transition-state theory on HSE06-D3(BJ)//r2SCAN+rVV10 gives the reaction N-H* + Hf(NEtMe)4 → N-Hf(NEtMe)3* + HNEtMe (Hf(NEtMe)4 = tetrakis(ethylmethylamido)hafnium) at a full inhibitor layer of acetylacetone (enol) (bound by Hacac + NH2* → C5H7O2* + NH3; 3.4 per nm²) on amorphous Si3N4 with 4.3 NH2 and 4.3 NH per nm² (1.16 nm² cell, gas at 10 Pa) (remark: not checked against measurements; from a constrained structure, not a true saddle; its edge-sharing tetrahedra may be unusually reactive; one patch of a glass that a learned potential made; the final products' energy is unknown; the slab has a lower form; with estimated vibrations) a log10 of the net rate per site in s⁻¹, ignoring competing reactions (150 °C) of -90.5, a log10 of the net rate per site in s⁻¹, ignoring competing reactions (250 °C) of -74.1 and a log10 of the net rate per site in s⁻¹, ignoring competing reactions (350 °C) of -63.0. transition-state theory on rev-vdW-DF2//r2SCAN+rVV10 gives the reaction HfCl4 → HfCl4* (between the inhibitors) at a full inhibitor layer of butanal (bound by butanal → C4H7O* + ½ H2; 5.6 per nm²), less one molecule per cell, on bare TiN(100) (1.78 nm² cell, gas at 10 Pa) (remark: not checked against measurements; from a constrained structure, not a true saddle; the top may be a constrained point on the way into the layer; with estimated vibrations) a log10 of the net rate per site in s⁻¹, ignoring competing reactions (150 °C) of -1.2, a log10 of the net rate per site in s⁻¹, ignoring competing reactions (250 °C) of -1.1 and a log10 of the net rate per site in s⁻¹, ignoring competing reactions (350 °C) of -1.7. transition-state theory on ωB97M-V//r2SCAN+rVV10 predicts that the reaction [CH3S]* + Hf(NMe2)4 → NMe2* + [CH3S]Hf(NMe2)3 (Hf(NMe2)4 = tetrakis(dimethylamido)hafnium) at a full inhibitor layer of methanethiol (bound by MeSH + OH* → CH3S* + H2O; 3.3 per nm²), less one molecule per cell, on amorphous HfO2 with 6.7 OH/nm² (1.19 nm² slab cell, gas phase at 10 Pa) (remark: not checked against measurements; from a constrained structure, not a true saddle; in the adsorbed product the ligand only bridges to the surface; one patch of a glass that a learned potential made; the products lie above the transition state; with estimated vibrations) has a log10 of the net rate per site in s⁻¹, ignoring competing reactions (150 °C) of 0.3, a log10 of the net rate per site in s⁻¹, ignoring competing reactions (250 °C) of 0.8 and a log10 of the net rate per site in s⁻¹, ignoring competing reactions (350 °C) of 1.1. transition-state theory on r2SCAN+rVV10 gives the reaction Ru(tmm)(CO)3 → Ru(tmm)(CO)2* + CO (Ru(tmm)(CO)3 = tricarbonyl(trimethylenemethane)ruthenium) at a full inhibitor layer of HCOOH (bound by HCOOH + OH* → CHO2* + H2O; 1.4 per nm²) on methylated amorphous SiO2 with 2.8 Si-CH3/nm² and 1.4 OH/nm² (model of SiOCH) (1.45 nm² slab cell, gas phase at 10 Pa) (remark: not checked against measurements; an unconfirmed saddle; one patch of a glass that a learned potential made; the slab may have a lower form; with estimated vibrations) a log10 of the net rate per site in s⁻¹, ignoring competing reactions (150 °C) of -16.3, a log10 of the net rate per site in s⁻¹, ignoring competing reactions (250 °C) of -13.3 and a log10 of the net rate per site in s⁻¹, ignoring competing reactions (350 °C) of -11.3. transition-state theory on ωB97M-V//r2SCAN+rVV10 predicts that the reaction Hf(NO3)4 → Hf(NO3)3* + NO3* on amorphous TiO2 with 4.1 OH/nm² (1.46 nm² slab cell, gas phase at 10 Pa) (remark: r2SCAN+rVV10 missed its lab check on sticking probabilities; a lower path may exist; one patch of a glass that a learned potential made; the product can fall back, so it assumes a further step that takes 1 s) has a log10 of the net rate per site in s⁻¹, ignoring competing reactions (150 °C) of -1.9, a log10 of the net rate per site in s⁻¹, ignoring competing reactions (250 °C) of -1.7, a log10 of the net rate per site in s⁻¹, ignoring competing reactions (350 °C) of -3.4 and a log10 of the net rate per site in s⁻¹, ignoring competing reactions (450 °C) of -5.2. transition-state theory on optB88-vdW//r2SCAN+rVV10 gives the reaction O-H* + Mo(NtBu)2(NMe2)2 → O-Mo(NtBu)2(NMe2)* + HNMe2 (Mo(NtBu)2(NMe2)2 = bis(tert-butylimido)bis(dimethylamido)molybdenum) at a full inhibitor layer of ethanol (bound by EtOH + OH* → C2H5O* + H2O; 5.4 per nm²), less one molecule per cell, on amorphous Al2O3 with 7.2 OH per nm² (1.11 nm² cell, gas at 10 Pa) (remark: not checked against measurements; crowded by its periodic images; from a constrained structure, not a true saddle; one patch of a glass that a learned potential made; the slab has a lower form; the top may be a constrained point on the way into the layer; with estimated vibrations) a log10 of the net rate per site in s⁻¹, ignoring competing reactions (150 °C) of -18.4, a log10 of the net rate per site in s⁻¹, ignoring competing reactions (250 °C) of -16.3 and a log10 of the net rate per site in s⁻¹, ignoring competing reactions (350 °C) of -14.9. transition-state theory on optB88-vdW//r2SCAN+rVV10 gives the reaction Ru(tmm)(CO)3 → Ru(tmm)(CO)2* + CO* (Ru(tmm)(CO)3 = tricarbonyl(trimethylenemethane)ruthenium) at a full inhibitor layer of bis(dimethylamino)dimethylsilane (bound by SiMe2(NMe2)2 → SiC6H17N2* + ½ H2; 0.7 per nm²) on bare (0001) face of cobalt (1.47 nm² slab cell, gas phase at 10 Pa) (remark: not checked against measurements; from a constrained structure, not a true saddle; the product can fall back, so it assumes a further step that takes 1 s; with estimated vibrations) a log10 of the net rate per site in s⁻¹, ignoring competing reactions (150 °C) of 4.0, a log10 of the net rate per site in s⁻¹, ignoring competing reactions (250 °C) of 3.3 and a log10 of the net rate per site in s⁻¹, ignoring competing reactions (350 °C) of 2.6. transition-state theory on r2SCAN+rVV10 gives the reaction C6H6 → C6H5* + H* (by C-H scission) on bare Mo(110) (1.12 nm² cell, gas at 10 Pa) (remark: this method missed its lab check on sticking probabilities; assumes that the H is carried off) a log10 of the net rate per site in s⁻¹, ignoring competing reactions (150 °C) of 3.8, a log10 of the net rate per site in s⁻¹, ignoring competing reactions (250 °C) of 4.4, a log10 of the net rate per site in s⁻¹, ignoring competing reactions (350 °C) of 4.4 and a log10 of the net rate per site in s⁻¹, ignoring competing reactions (450 °C) of 4.3.